Q: What does GFN1-xTB (tight binding) give for ordered MoS0.25Se1.75 (Pm, monoclinic) (remark: doubtful: it relaxed to a cell whose proportions differ from the given one's by over 8%)?
A: The electron band mass is 1.01 m0.

Task: estimate the GGA-PBEsol result for AlNa2BC2 (P-6m2, hexagonal) (under 2 GPa pressure).
Answer: a-axis length 3.144 angstrom, cell parameter along the c axis 8.527 angstrom, density 2.453 g/cm³ and mean NN distance 2.111 angstrom

Q: What does rVV10 give for a sheet of GeSb2Se2Te2 (-2% uniaxial strain in its plane, at right angles to a shortest lattice vector) (remark: doubtful)?
A: The ionisation energy is 4.50 eV.

Task: estimate the GGA-PBEsol result for Ni2PdZrSi4 (Pm, monoclinic).
Answer: DOS near E_F (about ±0.4 eV) 0.423 states/eV per atom

Q: What does PET-OMat-S (machine-learned potential) give for NiB (P63/mmc, hexagonal) (+2% biaxial strain parallel to (0001))?
A: The strain-induced change in total energy is 7.357 meV per atom and the average in-plane stress (σ_xx + σ_yy)/2 (tensile > 0) is 6.600 GPa.

Task: estimate the HSEsol result for a sheet of Ge2PBr (+2% biaxial strain in its plane).
Answer: ionisation energy 5.86 eV

Task: estimate the GGA-PBE result for TiZrNb2O8 (Pmm2, orthorhombic) (remark: doubtful).
Answer: DOS near E_F (about ±0.4 eV) 0.556 states/eV per atom and spin polarization near the Fermi level 21.71 %

Q: What does GLLB-SC give for GeSi5 (Pmma) (-0.8% uniaxial strain along [010])?
A: The reciprocal of the direction-averaged inverse hole effective mass is 0.219 m0.

Q: What does rev-vdW-DF2 give for SnMoS2Te2 (P-6m2, hexagonal) (under 6 GPa pressure)?
A: The volume change is -9.751 %.

Task: estimate the LAK result for trigonal Cr2NaK3O8 (+2% biaxial strain parallel to (10-10)).
Answer: electron band mass 4.25 m0

Task: estimate the GGA-PBEsol result for TiZrBa2O6 (P4mm, tetragonal).
Answer: a-axis length 5.730 angstrom, cell parameter along the c axis 4.168 angstrom, density 6.185 g/cm³, mean NN distance 2.130 angstrom, minimum distance from Ti to its nearest neighbors 1.804 angstrom and largest Ti–ligand distance in the first coordination shell 1.971 angstrom

Q: What does GGA-PBE give for an isolated sheet of SnZrSe4 (at the lattice parameters of TiSnSe4)?
A: The DOS near E_F (about ±0.2 eV) is 0.181 states/eV per atom.

Q: What does revTPSS give for PbNiCu2S4 (I-4, tetragonal) (uniaxially strained by +0.8% along [001])?
A: The cell volume per atom is 19.7 A^3/atom.

Q: What does MACE-MPA-0 (machine-learned potential) give for HfZrCr2N4 (Pmm2)?
A: The cell volume per atom is 10.0 A^3/atom.

Q: What does r²SCAN give for GaPdLiF6 (P-31c, trigonal) (+2% biaxial strain in (0001), no Poisson relaxation)?
A: The mean NN distance is 1.958 angstrom, the minimum distance from Li to its nearest neighbors is 2.033 angstrom and the largest Li–ligand distance in the first coordination shell is 2.033 angstrom.

Task: estimate the GGA-PBEsol result for Hf2ZrV (Imm2) (-1% biaxial strain in the (001) plane).
Answer: magnetization M 0.39 Bohr magnetons per atom